1. Ga7P4As2Sb (R3m): PET-OMAD-S+D3(BJ) (machine-learned potential) bulk modulus 74 GPa
2. CaFe₂O₄Sr (No. 139): SevenNet-0 (machine-learned potential) bulk modulus 88 GPa
3. zinc-blende GeC (F-43m): PBEsol bulk modulus 185 GPa
4. AgCo (No. 187): EAM (force field) bulk modulus 143 GPa
5. tellurium (Te) (No. 221): PBEsol bulk modulus 59 GPa [experiment: Te (P3121): bulk modulus 23 GPa (measurement temperature between 1 and 300 K)]
6. 2H-gallium antimonide: PBE bulk modulus 45 GPa [experiment: GaSb (6-coordinate): bulk modulus 58.8 GPa (high-pressure phase)]
7. Fe₂Ni₃Pt₃ (No. 99): PET-OMat-S (machine-learned potential) bulk modulus 138 GPa
8. CHfNZr (No. 156): PET-MAD-S 1.6 (machine-learned potential) bulk modulus 222 GPa
9. HfPtS₄ (No. 156), on the lattice of HfSnS4: PET-OMat-S+D3(BJ) (machine-learned potential) bulk modulus 25 GPa
10. rock-salt LaAs (Fm-3m): PBEsol bulk modulus 71 GPa [experiment: bulk modulus 92 GPa]
11. wurtzite aluminum phosphide (No. 186): PBEsol bulk modulus 87 GPa [experiment: AlP (F-43m): bulk modulus 95 GPa]
12. HfO₆Pb₂Zr (No. 160): MACE-MPA-0 (machine-learned potential) bulk modulus 126 GPa